Simulation summary

Formula; Case; Method; d(C–H) at the TS (bond formed) [Å]; R(In-C) in the transition-state geometry, bond broken [Å]; R(As-H) in the transition-state geometry, bond broken [Å]; Lower-bound estimate of the transition structure's imaginary frequency [cm⁻¹]
otherwise clean GaAs(110); reaction CH3* + H* → CH4(g) (recombinative desorption) at two bonded surface atoms (In-CH3 and As-H), 1.35 nm² cell; r2SCAN+rVV10; 1.63; 2.33; 1.80; 1170